ZrRuBi in F-43m was studied in r²SCAN+rVV10, where its mass per unit volume equals 10.15 g/cm^3, its E<sub>hull</sub> (compound itself excluded from the hull) equals 122 meV per atom, its cohesion energy equals 5.43 eV atom⁻¹ and its DOS at the Fermi level equals 1.26 per eV per atom.
Within linear response in PBEsol, RaAuH<sub>2</sub> in P4/mbm, no. 127 is found to have an electron-phonon coupling constant λ of 0.77.
K<sub>2</sub>NbO<sub>3</sub>F in I4mm, no. 107 was studied in r²SCAN, of the electrons alone, at long wavelengths, where its linear birefringence equals 0.310 and its refr. index equals 1.863.
Within r²SCAN, RbHgScSe<sub>3</sub> in Cmcm, no. 63 is found to have a mass per unit volume of 5.53 g/cm^3 and a cohesion energy of 3.42 eV atom⁻¹.